Within B3LYP-D4/C-PCM, the fourth transition state in the aqueous cleavage of the Si-N bond of SiF-NH at a corner of the cage Si4(NH)6, whose other corners bear H (a cluster model of silicon nitride) by water (helped by H3PO4) (3 further explicit waters, etchant at 1 mol/L, associative path; at this point: Si-N breaks) is found to have a length of the Si–N bond to the leaving group of 2.479 Å and an imaginary frequency (absolute value) of 151 cm-1.

Within ωB97M-V//PBE0-D3(BJ), the gas-phase reaction IrCp(cod) + NH3 → Ir(NH2)(cod) + CpH (cod: 1,5-cyclooctadiene) (remark: not checked against measurements; a species has a lower, rearranged form) is found to have a ΔH(298 K) of reaction of 232.5 kJ/mol, a Δ_rG (298 K, 1 bar) of 221 kJ/mol, a Δ_rG (500 K, 1 bar) of 212 kJ/mol and a Δ_rG (700 K, 1 bar) of 204 kJ/mol.

The (111) coherent twin boundary in cubic boron arsenide [F-43m] (a rotation twin, under 2% compressive biaxial strain in the plane, repeated every 36 Å) was studied in TASK on r2SCAN geometries (remark: not checked against measurements; a shift away from the gap comes only from the repetition), where its computed decrease in band gap equals -0.045 eV, its valence band maximum relative to that of the perfect crystal equals 0.021 eV and its CBM shift relative to the perfect crystal equals 0.066 eV.

A substitutional Sn impurity at the Ti site in anatase titania [I41/amd] (in its lowest form at each charge) was studied in DD-r2SCAN (remark: not checked against measurements), where its relaxation volume in charge state 0 equals 7.1 Å3, its formation energy sensitivity to equibiaxial tensile strain in the (001) plane for the defect with charge 0, ∂E_form/∂ε equals -57 meV/% and its strain coefficient of the formation energy for uniaxial stress along [100], tension positive, charge state q = 0 equals -23 meV/%.

an unsupported 8-cation-layer HfO2 (112) slab cleaved from the tetragonal P42/nmc phase (indexed on a 3.6 × 3.6 × 5.2 Å cell, at -1.5% biaxial strain, bare) was studied in one-shot HSE06 on r2SCAN+rVV10 orbitals and geometries (remark: this method missed its lab check; it may have no barrier to the lower form; only metastable; the k-mesh can miss a band edge), where its bulk-referenced ionization potential (average of the two surfaces) equals 8.04 eV.

Within HSE06 on r2SCAN+rVV10 geometries, polar orthorhombic (Pca21) ZrO2 with Nb on 12.5% of the cation sites and compensating vacancies on 3.12% of the cation sites (stress-free, one quasi-random Zr27Nb4O64 cell, uniform polarization reversal with the polar and spacer layers swapping roles) (remark: not checked against measurements) is found to have a polarisation switching barrier of 37.0 meV per formula unit.

Within GGA-PBEsol, a substitutional Sn impurity at the Al site in aluminum antimonide (charge +1) is found to have a distance between Sn and its 4 nearest Sb neighbours of 2.81 Å and a Sn–Sb bond-stretching force constant (4 nearest Sb neighbours) of 5.4 eV/Å².

Within r2SCAN+rVV10, the etch step (*O)3Si(OCH3) + H2O(g) → (*O)2Si(OCH3)(OH) + *OH (H2O breaking the Si-O back bond) on hydroxylated (101) face of α-cristobalite (SiO2) bearing 4.9 Q³ silanols per nm² (1.63 nm² cell) (remark: not checked against measurements) is found to have an energy of adsorption before reaction (negative = favourable) of -0.73 eV, a ΔE (separated reactants → product) of 0.55 eV and a relative energy of the product at the best site found (separated reactants as zero) of -0.17 eV.

A surface Ru atom (bonded to 9 Ru, and to Cl and Nb of the adsorbate; 0.1 Å above the adsorbate-free surface's top heavy atom; one of 2 alike) beside intact adsorbed NbCl5 on clean Ru(0001) (coverage 0.99 per nm²) was studied in r2SCAN on r2SCAN+rVV10 geometries, where its ground-state QTAIM charge of Ru equals 0.02 e and its Bader charge on core-ionised Ru, counting the hole's positive charge equals -0.25 e.

epitaxial Pt strained to the in-plane lattice of Ta(110) was studied in RPBE (remark: the same calculation in r2SCAN+rVV10 missed its lab check on wetting), where its energy per atom to add ML 1, referenced to strain-free bulk metal (negative if wetting) equals -1.35 eV, its energy per atom to add ML 2, referenced to strain-free bulk metal equals 0.35 eV, its energy per atom to add ML 3, referenced to strain-free bulk metal equals 0.21 eV, its change in surface energy on adding the first monolayer, relative to the bulk metal equals -2.74 J m-2, its E_b per atom at 1 ML vs. free atoms (positive = bound) equals 6.18 eV and its energy cost per atom of placing the first monolayer in the second layer, with the substrate's top layer above it equals 0.75 eV.

Cl at the fcc Ir Σ7 (321)[-111] symmetric tilt GB (most stable site, one solute atom per 0.83 nm²) was studied in r²SCAN, where its shortest Cl-Ir distance from the solute equals 2.33 Å, its Bader charge of the Cl solute equals -0.33 e and its Voronoi volume V_V of solute Cl equals 16.3 Å3.

H loss from CHNH2* to give CHNH* and H* on the Si-terminated (210) facet of TiSi (axis convention b < c < a) was studied in harmonic transition-state theory on r2SCAN+rVV10//rev-vdW-DF2 (remark: the same calculation in rev-vdW-DF2 missed its lab check on barriers), where its log10 k_fwd (s⁻¹) at 200 °C equals 0.6, its log10 k_fwd (s⁻¹) at 300 °C equals 2.8, its log10 k_fwd (s⁻¹) at 400 °C equals 4.4 and its log10 k_b (s⁻¹ per site, unit coverages) at 300 °C equals 4.7.

hydrogen interstitial close to the amorphous HfO2/amorphous InGaZn4O7 interface (5.8 Å into the amorphous InGaZn4O7 from interface 1, bonded to 1 O at charge +1, bonded to 1 In at charge -1, Fermi level at the VBM of amorphous InGaZn4O7, against H2 molecules) was studied in HSE (remark: one site in one model; not checked against measurements), where its E^f (q = +1) equals -2.58 eV and its E^f (q = -1) equals 3.78 eV.

Within r2SCAN+rVV10, the band of the bend of NH bonded to three Ti (the highest in wavenumber of 3 such; 3 modes per cell) on TiN(111), with a full layer of NH in the places of the next N (0.9 nm² cell) (remark: such values missed their lab check in r2SCAN+rVV10; an idealized termination) is found to have a minimum harmonic wavenumber among the band's modes of 690 cm-1 and a maximum harmonic wavenumber among the band's modes of 695 cm-1.

the Σ5 (430)/(100)[001] asymmetric tilt grain boundary in fluorite CoSi2 was studied in r²SCAN (remark: not checked against measurements; may include another fault beside the boundary; a lower structure may exist), where its W_sep referenced to bulk-cut surfaces after relaxation equals 3.68 J m-2.

Within r²SCAN, the exchange of a solute Nb atom with a neighboring Rh vacancy in cubic rhodium metal [Fm-3m] (2.69 Å jump with fractional vector 0, 0.5, 0.5) (remark: not checked against measurements) is found to have a migration barrier of 1.56 eV.